Calculated properties

At the PW91 level, CdZn4S5 [R3m] shows a hole mass (harmonic mean over directions) of 0.544 m_e.
According to r²SCAN, HfGeSi2O8 [#47] has a hole mass (harmonic mean over directions) of 1.692 m_e.
At the GGA-PBEsol level, Be3Cd2Zn2S7 [#160] shows a hole mass (harmonic mean over directions) of 0.707 m_e.
At the optB88-vdW level, BaCaTi2O6 [#225] (+1.5% biaxial strain in the (111) plane, other dimensions held) (remark: doubtful: the result may have an error that comes from the set-up or the analysis) shows a hole mass (harmonic mean over directions) of 1.255 m_e.
According to rSCAN, Cd4Mg2S3Se3 [P3m1] has a hole mass (harmonic mean over directions) of 0.483 m_e.
At the rSCAN level, Pt4S4SeTe3 [#160] shows a hole mass (harmonic mean over directions) of 1.139 m_e.
At the r²SCAN level, HgZn3S2Se2 [#8] shows a hole mass (harmonic mean over directions) of 0.340 m_e.
According to LAK, NaHSO4 [P21/c] (remark: doubtful) has a hole mass (harmonic mean over directions) of 7.957 m_e.